Simulation summary

formula; space group; method; remark; min. optical phonon freq. at Γ (imag. as negative) [cm⁻¹]
cubic PdNiIn2; Fm-3m, no. 225; PET-OMat-S (machine-learned potential); -; 91.97
Sn7Ge; I-42m; GFN1-xTB (tight binding); doubtful; -67.26